gas-phase ligand-exchange reaction SiBr4 + SiH2Cl2 → SiHBr3 + SiHBrCl2; transition-state theory with Eckart tunneling on ωB97M-V//ωB97X-D3(BJ) (remark: not checked against measurements); log10 of the rate constant in cm³ molecule⁻¹ s⁻¹ (100 °C, high-pressure limit): -40.5; log10 of the rate constant in cm³ molecule⁻¹ s⁻¹ (200 °C, high-pressure limit): -35.1; log10 of the rate constant in cm³ molecule⁻¹ s⁻¹ (300 °C, high-pressure limit): -31.6; log10 of the rate constant in cm³ molecule⁻¹ s⁻¹ (400 °C, high-pressure limit): -29.1
[Ba(C3H3O4)(H2O)8]⁺(aq), capped square antiprismatic, singlet, ligand bound by 1 carboxyl O, protonated at carboxyl O; ligand, in any protonation state: malonate; ωB97M-V/SMD//B3LYP-D4 with no outer waters; Wiberg bond order from Ba to the ligand's carboxyl O: 0.05; highest Wiberg bond order from Ba to water: 0.04
SiO2(101) (α-cristobalite, 4.9 single silanols/nm²), reaction Ge-O-H* + Ti(OMe)4 → Ge-O-Ti(OMe)3* + MeOH (next cycle's ligand exchange; following O-H* + GeCl4 → O-GeCl3* + HCl and then O-GeCl3* + H2O → O-GeCl2(OH)* + HCl and then O-GeCl2(OH)* + H2O → O-GeCl(OH)2* + HCl and then O-GeCl(OH)2* + H2O → O-Ge(OH)3* + HCl; the grafted Ge is bonded to one O of the surface), 1.63 nm² cell; HSE06-D3(BJ)//r2SCAN+rVV10; lowest unoccupied level of the slab (after the step, with any gaseous product gone, relative to vacuum): -1.77 eV
N2O(ad) → NO(ad) + N(ad) on Mo(110) with toluene precoverage 1.1 nm⁻², 1.75 nm² cell; r2SCAN+rVV10//rev-vdW-DF2 (remark: not checked against measurements; an adsorbed state may be short-lived; it may split as it lands); reaction energy (each species adsorbed separately): -2.85 eV